amorphous InGaZnO4 cooled from the melt at 270 K/ps, O atom (bonded to 2 In and 1 Zn at 1.92 to 2.12 Å), sample 6, generated by quenching, no defect introduced
functional: r2SCAN
remark: such values missed their lab check; a learned potential made the glass
electric quadrupole coupling constant C_Q of the O-17 nucleus: 3.11 MHz
electric field gradient asymmetry parameter: 0.78

amorphous multicomponent oxide with In, Ga and Zn cations in a mole ratio of 3:1:2, O atom (of a hydroxyl; neighbours In at 2.17 Å (which has 5 O), In at 2.29 Å (5 O), In at 2.38 Å (5 O); H at 0.972 Å; 0.97 Å from the defect) at an O vacancy holding two H (charge +2; as one H on metal and a hydroxyl; the missing O was bonded to 4 In; nearest metals In at 2.0 Å, In at 2.2 Å, In at 2.3 Å, In at 2.5 Å and Ga at 3.5 Å)
functional: HSE06 on r2SCAN geometries
remark: such values missed their lab check; a learned potential made the glass; includes a lasting rearrangement of the glass
electric quadrupole coupling constant C_Q of the O-17 nucleus: -6.01 MHz
electric field gradient asymmetry parameter: 0.37

amorphous In-Ga-Zn oxide (In:Ga:Zn = 4:2:3), O atom (bonded to 1 In, 2 Ga and 1 Zn; 2.77 Å from the defect) at interstitial H (charge +1; as a hydroxyl; nearest metals In at 2.7 Å, Ga at 2.7 Å, In at 2.8 Å, In at 2.8 Å and Ga at 3.2 Å)
functional: LAK on r2SCAN geometries
remark: such values missed their lab check; a learned potential made the glass
electric quadrupole coupling constant C_Q of the O-17 nucleus: 3.40 MHz

amorphous multicomponent oxide with In, Ga and Zn cations in a mole ratio of 2:1:1, O atom (bonded to 2 In, 1 Ga and 1 Zn at 1.85 to 2.41 Å), sample 3, generated by quenching, no defect introduced
functional: LAK on r2SCAN geometries
remark: such values missed their lab check; a learned potential made the glass
electric quadrupole coupling constant C_Q of the O-17 nucleus: -2.82 MHz